Computed values

GFN1-xTB (tight binding) predicts that simple cubic Ge (Pm-3m) has a density of electronic states g(E) within roughly 0.4 eV on either side of the Fermi level of 0.524 states/eV per atom. DFT-PBEsol gives LaBi$_{2}$ (Cmce, orthorhombic) (remark: doubtful) a density of electronic states g(E) within roughly 0.4 eV on either side of the Fermi level of 0.455 states/eV per atom.